{"formula": "rearranged form of amorphous Si3N4 with F and NH, after replacing 1.7 N per nm² by 3 F each", "case": "simulation cell with a 1.16 nm² cross-section parallel to the surface", "xc": "r2SCAN+rVV10", "remark": "a rebuilt layer, which a real surface needn't reach; one patch of a glass that a learned potential made", "E_LUMO − E_vac for the upper half of the slab [eV]": -2.66}